C substituting for N (next to 1 In and 5 Sc) in Sc4InN5 (C2/m) (1 in 15) was studied in DFT-LDA (remark: doubtful: it includes the strain energy of another functional's geometry), where its ΔE<sub>sub</sub> equals 4.5 eV.

Pb substituting for Au in AuSbTe2 (R3m) (1 in 7) was studied in PET-OMat-S (machine-learned potential) (remark: doubtful: it includes the strain energy of another functional's geometry), where its ΔE<sub>sub</sub> equals 0.0 eV.

An As atom occupying a Si lattice site (As<sub>Si</sub>) (site 2 of 4) in Zr<sub>4</sub>RuPt<sub>3</sub>Si<sub>4</sub> (Pm) (1 out of 8) was studied in MACE-MPA-0 (machine-learned potential), where its ΔE<sub>sub</sub> equals 0.4 eV.

Ga substituting for Si (next to 1 Mo, 5 Si and 4 W) in W3MoSi8 (Cmmm) (1 in 24) was studied in r2SCAN meta-GGA, where its ΔE<sub>sub</sub> equals 0.5 eV.

Within r2SCAN meta-GGA, a Pb atom occupying an Ag lattice site (Pb<sub>Ag</sub>) in Ag<sub>2</sub>Ta<sub>2</sub>S<sub>3</sub>Te<sub>3</sub> (Amm2) (1 out of 6) (remark: doubtful: it includes the strain energy of another functional's geometry) is found to have a ΔE<sub>sub</sub> of 0.5 eV.

An As atom occupying a Ge lattice site (As<sub>Ge</sub>) (site 2 of 3) in SnGe (P3m1) (1 out of 12) was studied in GGA-PBE (remark: doubtful: it includes the strain energy of another functional's geometry), where its ΔE<sub>sub</sub> equals 0.1 eV.

Within MACE-MPA-0 (machine-learned potential), a Mn atom occupying a Li lattice site (Mn<sub>Li</sub>) in LiCd (Fd-3m) (1 out of 16) is found to have a ΔE<sub>sub</sub> of 1.3 eV.

Within PW91, a Hg atom occupying an Al lattice site (Hg<sub>Al</sub>) in ScAlCl<sub>6</sub> (R-3) (1 out of 4) (remark: doubtful: it includes the strain energy of another functional's geometry) is found to have a ΔE<sub>sub</sub> of 4.5 eV.

A P atom occupying a N lattice site (P<sub>N</sub>) (site 2 of 2) in Nb<sub>4</sub>CN<sub>2</sub> (I-4m2) (1 out of 10) was studied in GGA-PBEsol, where its ΔE<sub>sub</sub> equals 3.0 eV.

Within PET-OMat-S (machine-learned potential), a Ga atom occupying a W lattice site (Ga<sub>W</sub>) (site 2 of 2) in NbW<sub>2</sub>MoSe<sub>8</sub> (Pmm2) (1 out of 4) (remark: doubtful: it includes the strain energy of another functional's geometry) is found to have a ΔE<sub>sub</sub> of 2.7 eV.

Within GGA-PBE, N substituting for O (site 1 of 3) in KLaTa2O6 (Cmmm) (1 in 18) (remark: doubtful: it includes the strain energy of another functional's geometry) is found to have a ΔE<sub>sub</sub> of 2.1 eV.

A Bi atom occupying a Ge lattice site (Bi<sub>Ge</sub>) (site 1 of 2) in SnGeSiN<sub>4</sub> (Pm) (1 out of 4) was studied in r2SCAN meta-GGA (remark: doubtful: it includes the strain energy of another functional's geometry), where its ΔE<sub>sub</sub> equals 4.4 eV.

An I atom occupying a Te lattice site (I<sub>Te</sub>) in Mg<sub>4</sub>S<sub>3</sub>Te (P3m1) (1 out of 4) was studied in DFT-LDA (remark: doubtful: it includes the strain energy of another functional's geometry), where its ΔE<sub>sub</sub> equals 0.5 eV.

Within GGA-PBE, a Sn atom occupying an Al lattice site (Sn<sub>Al</sub>) in ScAlIn<sub>2</sub>O<sub>6</sub> (R3) (1 out of 4) (remark: doubtful: it includes the strain energy of another functional's geometry) is found to have a ΔE<sub>sub</sub> of 4.8 eV.

Within GGA-PBEsol, a P atom occupying a S lattice site (P<sub>S</sub>) (5-fold site) in covellite CuS (1 out of 18) is found to have a ΔE<sub>sub</sub> of 1.1 eV.

A W atom occupying a Mo lattice site (W<sub>Mo</sub>) (site 2 of 2) in MoN (P6<sub>3</sub>/mmc) (1 out of 16) was studied in DFT-LDA, where its ΔE<sub>sub</sub> equals 0.5 eV.

Within GGA-PBE, a Mg atom occupying an In lattice site (Mg<sub>In</sub>) in InAuSb<sub>2</sub> (R3m) (1 out of 7) is found to have a ΔE<sub>sub</sub> of 0.2 eV.

Within GGA-PBE, an In atom occupying a Sn lattice site (In<sub>Sn</sub>) in SnSi<sub>4</sub>C<sub>5</sub> (P3m1) (1 out of 4) (remark: doubtful: it includes the strain energy of another functional's geometry) is found to have a ΔE<sub>sub</sub> of 0.7 eV.

A Ti atom occupying a Hf lattice site (Ti<sub>Hf</sub>) in Cu3Au-type HfRh<sub>3</sub> (1 out of 8) was studied in revTPSS (remark: doubtful: it includes the strain energy of another functional's geometry), where its ΔE<sub>sub</sub> equals 0.6 eV.

Within PET-MAD-S 1.6 (machine-learned potential), Sb_Te in Pb3SSeTe (P3m1, No. 156) (1 in 4) is found to have a ΔE<sub>sub</sub> of 1.2 eV.

Within SevenNet-0 (machine-learned potential), a Mn atom occupying a Fe lattice site (Mn<sub>Fe</sub>) in FeCo<sub>3</sub>B<sub>2</sub> (Fmm2) (1 out of 6) is found to have a ΔE<sub>sub</sub> of -0.1 eV.

C substituting for N (next to 1 Ge and 3 Zn) in ZnGeN2 (P3m1) (1 in 18) was studied in r2SCAN+rVV10 (remark: doubtful: it includes the strain energy of another functional's geometry), where its ΔE<sub>sub</sub> equals 3.1 eV.

A Si atom occupying an In lattice site (Si<sub>In</sub>) in Cu<sub>2</sub>InScO<sub>4</sub> (P2/m) (1 out of 4) was studied in GGA-PBE (remark: doubtful: it includes the strain energy of another functional's geometry), where its ΔE<sub>sub</sub> equals -1.1 eV.

Within r2SCAN+rVV10, a Nb atom occupying a Re lattice site (Nb<sub>Re</sub>) in cubic ReO<sub>3</sub> (Pm-3m) (1 out of 8) (remark: doubtful: it includes the strain energy of another functional's geometry) is found to have a ΔE<sub>sub</sub> of -3.6 eV.